- Y6Ir2Al (space group Immm): GGA-PBE V/N 25.8 Å^3/atom
- molysite (FeCl3) (space group R-3, rhombohedral): r2SCAN+rVV10 magnetic moment per atom 0.00 μ_B/atom
- orthorhombic BaSrCrF6 (space group Pmmm, orthorhombic): HSE calculated bandgap 4.00 eV
- cubic Cs2TlFeCl6 (space group Fm-3m, cubic): r2SCAN+rVV10 V/N 30.6 Å^3/atom